We ran r2SCAN on a Zn atom (bonded to 5 O; 3.99 Å from the defect) at an O vacancy (charge 0; the missing O was bonded to 2 In, 1 Ga and 1 Zn; nearest metals Ga at 1.6 Å, Zn at 1.7 Å, In at 2.5 Å, In at 3.2 Å and Ga at 3.8 Å) in low-density amorphous InGaZnO4 (5.24 g/cm³) (remark: such values missed their lab check; a learned potential made the glass) and found that its C_Q(⁶⁷Zn) is 7.8 MHz and its EFG asymmetry parameter η is 0.85.